r2SCAN predicts that W at the (20-21)[1-210] symmetric tilt grain boundary in hcp Ru (substituting for Ru 1.3 Å from the boundary plane, one solute atom per 0.72 nm²) (remark: this method missed its lab check) has a segregation energy from substitutional solution in bulk ruthenium (negative when the solute is bound) of 0.03 eV.